Computed values

Ru(C6H6)(chd) adsorbed on Ru(0001) precovered with 7.5 CO per nm², 1.59 nm² cell, chd: 1,3-cyclohexadiene
functional: rev-vdW-DF2
net Bader charge on the adsorbate: 0.35 e
work function change on adsorption: -1.23 eV
highest harmonic wavenumber of the adsorbate: 3132 cm-1